DFT results

Formula; Symmetry; System; Theory; Remark; Result
monoclinic HfO2; -; defect pair of a fluorine dopant on an oxygen site and an yttrium dopant on a hafnium site, charge -1, spin 1/2, on the O site with 3 Hf at a mean 2.08 Å, about C1 symmetry, nucleus: Hf with 7 O at 2.07 to 2.25 Å, 3.19 Å from the atom with the most spin; PBEsol on HSE06 geometries; -; spin-up minus spin-down electron count in the atom's Voronoi cell 0.144 electrons
4H-SiC; -; defect pair of a gallium dopant on a silicon site and silicon on the carbon site, 4H polytype, charge 0, spin 1/2, on the hexagonal site of Si and the quasi-cubic site of C, about Cs symmetry, nucleus: C with 4 Si at 1.87 to 1.89 Å, 3.1 Å from the atom with the most spin; r2SCAN on HSE06 geometries; -; spin-up minus spin-down electron count in the atom's Voronoi cell 0.028 electrons
monoclinic ZrO2; P21/c; F on O's site next to Ga on Zr's site, charge -1, spin 1/2, on the O site with 3 Zr at a mean 2.09 Å, about C1 symmetry, nucleus: O with 3 Zr at 2.10 to 2.20 Å and 1 Ga at 2.27 Å, 2.27 Å from the atom with the most spin; r2SCAN on HSE06 geometries; this charge is never the stable one; spin-up minus spin-down electron count in the atom's Voronoi cell 0.059 electrons
alpha-quartz GeO2; P3121; Y on Ge's site next to interstitial H, charge +1, spin 1/2, about C1 symmetry, nucleus: Y with 7 O at 2.01 to 3.03 Å, part of the defect, 3.03 Å from the atom with the most spin; DFT-HSE06; a lower, rearranged state exists; "spin-up minus spin-down electron count in the atom's Voronoi cell -0.002 electrons; PAW-sphere p spin population of the atom -0.001 electrons; d-orbital spin population in the atom's PAW sphere -0.002 electrons"
diamond-cubic Ge; Fd-3m; Cu on Ge's site, at the measured lattice, charge -2, spin 1/2, about Cs symmetry, nucleus: Ge with 4 Ge at 2.45 to 2.46 Å, 2.46 Å from the atom with the most spin, mean of 2 alike; DD-PBE0 on HSE06 geometries; "probably depends on the cell's size; sensitive to the k-mesh"; spin-up minus spin-down electron count in the atom's Voronoi cell 0.028 electrons
cubic Y2O3; Ia-3, no. 206; defect pair of a germanium dopant on an yttrium site and a nitrogen dopant on an oxygen site, charge +1, spin 1/2, on the Y site with 6 O at a mean 2.28 Å, about C1 symmetry, nucleus: Y with 5 O at 2.18 to 2.34 Å and 1 N at 2.61 Å, 2.61 Å from the atom with the most spin; DD-PBE0 on HSE06 geometries; -; spin-up minus spin-down electron count in the atom's Voronoi cell 0.012 electrons
beta-Si3N4; P63/m; Si on N's site next to Ti on Si's site, charge +2, spin 3/2, on the N site with 3 Si at a mean 1.74 Å, about Cs symmetry, nucleus: Si with 4 N at 1.73 to 1.75 Å, 4.14 Å from the atom with the most spin, mean of 2 alike; DD-PBE0 on HSE06 geometries; the ground state is unsure; spin-up minus spin-down electron count in the atom's Voronoi cell 0.007 electrons
diamond cubic Si; -; defect pair of boron at a substitutional site and interstitial nickel, charge 0, spin 1/2, about Cs symmetry, nucleus: Si with 4 Si at 2.36 to 2.38 Å, 2.93 Å from the atom with the most spin, mean of 2 alike; r2SCAN on HSE06 geometries; another electronic state than HSE06's; spin-up minus spin-down electron count in the atom's Voronoi cell 0.002 electrons